First-principles data

According to r²SCAN+rVV10, tetrakis(dimethylamido)hafnium adsorbed on a full inhibitor layer of pivalic acid (bound by tBuCOOH → C5H9O2* + ½ H2; 3.4 per nm²), less one molecule per cell, on Cu(111) (clean surface) (supercell area of 1.48 nm²) (remark: the inhibitors move aside, over an unknown barrier) has a shortest distance from the molecule's Hf to the surface's Cu of 2.87 Å, a height of the precursor's Hf above the undisturbed layer's top heavy atom of -2.2 Å and a net Bader charge of the adsorbed molecule of 0.24 e.